First-principles data

r2SCAN+D3 predicts that C₂K₂MgO₆ (R-3m, no. 166) has a cell volume per atom of 11.8 Å³/atom.
r2SCANh predicts that LuCo3 (R-3m) has a formation energy per atom of -0.11 eV/atom.
r2SCAN+D3 gives Ir₃La (R-3m, no. 166) a cell volume per atom of 18.3 Å³/atom.
r2SCAN with independent particles and G0W0's gap, at 589 nm predicts that rock-salt BrLi (on the r2SCAN structure) has a refractive index n of 1.75 and a birefringence of 0.000. In experiments on BrLi (Fm-3m), the refractive index is 1.784 (NaCl type, at 589 nm, 291 K).
RPBE predicts that orthorhombic GaLaO₃ has an effective isotropic shear modulus μ of 70.2 GPa, an isotropic modulus of elasticity E of 181 GPa, a Poisson's ratio (polycrystalline average) of 0.287, a C11 of 201 GPa, a C12 of 94.8 GPa and a C13 of 90.9 GPa.
optB88-vdW predicts that CoLi₃MnNiO₆ (C2, no. 5) has a lattice constant a of 4.983 Å, a length of lattice vector b of 8.628 Å, a unit-cell edge length c of 5.006 Å and a unit cell parameter beta of 109.49 °.
HSE06+D3 predicts that rock-salt YSb (Fm-3m) has an effective isotropic shear modulus μ of 44.1 GPa, an isotropic modulus of elasticity E of 109 GPa, a Poisson's ratio (polycrystalline average) of 0.241, a C11 of 183 GPa, a C12 of 14.3 GPa and a C13 of 14.3 GPa.
OFR2 gives pyrite-type RuS₂ a lattice constant a of 5.616 Å. Experiment gives it a = 5.6 Å (pyrite, 298 K, X-ray diffraction).